First-principles data

compound & symmetry & system & functional & result & experiment \\
\hline
LiTi2Ir4 & P4/mmm & - & r²SCAN & average volume per atom 14.8 Å3/atom & - \\
K$_2$CN$_2$ & Cmc2$_1$, orthorhombic & - & r²SCAN & mass density 2.02 g cm⁻³; atomization energy per atom 4.35 eV per atom & - \\
NaInO$_2$ & P6$_3$/mmc, hexagonal & - & r²SCAN & E$_f$ -1.86 eV per atom & - \\
ZnWN2 & R3m & - & HSE & calculated band gap E$_g$ 0.66 eV & - \\
BaCaNCl & R3m & - & r2SCAN+rVV10 & net magnetic moment μ 0.00 μB per atom & - \\
fluorite CdF$_2$ & - & - & an independent-particle absorption spectrum (r2SCAN+rVV10, shifted to HSE06's gap) & birefringence Δn at 589 nm 0.000; n at 589 nm 1.60; calculated offset of the absorption edge above E$_g$ 0.78 eV & refractive index = 1.56 (C1 (fluorite), at 589 nm) \\
NaLi3(SO4)2 & P-3 & - & HSE06, on the structure from r2SCAN, of the electrons alone, at long wavelengths & HSE06 refractive index 1.535; HSE06-calculated refractive-index anisotropy Δn 0.001 & - \\
ordered K$_{0.25}$Li$_{0.75}$I & I$\bar{4}$2m, tetragonal & - & r²SCAN & net magnetic moment μ 0.00 μB per atom & - \\
LaPtSb & P6$_3$mc, hexagonal & - & r²SCAN & net magnetic moment μ 0.00 μB per atom & - \\
PdSeS & P2$_1$/c, monoclinic & - & rev-vdW-DF2 & mass density 5.83 g cm⁻³ & - \\
HgZn$_2$S$_3$ & Cc, monoclinic & - & r2SCAN+rVV10 & low-frequency dielectric constant 11.5 & - \\
C$_3$N & P6/mmm, hexagonal & - & r²SCAN & net magnetic moment μ 0.00 μB per atom & - \\
LiPH$_2$S$_2$ & C2/m, monoclinic & - & derived from perturbation theory for the dielectric response (r2SCAN) & in-plane optical anisotropy Δn 0.130 & - \\
PtAlO$_2$ & R$\bar{3}$m, rhombohedral & - & GGA-PBEsol & ρ(300 K) for 8 nm × 8 nm wire 9.6 uOhm cm & - \\
Au$_2$SnSb$_3$ & R$\bar{3}$, rhombohedral & - & r2SCAN+rVV10 & average volume per atom 24.9 Å3/atom & - \\
Tl$_4$BaV$_2$O$_8$ & I422, tetragonal & - & r²SCAN & calculated smallest direct band-gap energy E$_g$,dir 1.81 eV & - \\
CeNCl & P4/nmm, tetragonal & - & r²SCAN & E$_f$ -2.15 eV per atom & - \\
CaCl2 & I41/amd & - & HSE & net magnetic moment μ 0.00 μB per atom & - \\
Ca$_2$TiTaN$_4$ & R$\bar{3}$m, rhombohedral & - & r²SCAN & mass density 6.43 g cm⁻³; ΔE vs. competing phases 68 meV atom⁻¹; atomization energy per atom 6.02 eV per atom; D(E$_F$) 0.19 per eV per atom & - \\
Rb$_4$Be$_3$P$_3$Br & P$\bar{6}$m2, hexagonal & - & HSE & calculated band gap E$_g$ 2.33 eV & - \\
CaHf(BO$_3$)$_2$ & R$\bar{3}$, rhombohedral & temperature: 300 & PET-OMAD, anharmonic (SCPH), static frequency at 300 K (on a structure that the potential relaxed and DFT didn't) & lowest static optical phonon frequency at Γ (SCPH, ML potential, 300 K) 149 cm⁻¹ & - \\
ordered Na$_{0.5}$Li$_{2.5}$Sn & R3m, rhombohedral & wavelength: 633, thickness: 10 & PBEsol, for the best-conducting or the mean polarisation & first plasmon energy E$_p$ (best-conducting or mean polarisation) 1.84 eV & - \\
NiHfSe2 & P3m1 & - & r2SCAN+rVV10 & average volume per atom 19.0 Å3/atom & - \\
CsNaLiCl$_3$ & Imm2, orthorhombic & - & r²SCAN & average volume per atom 27.2 Å3/atom & - \\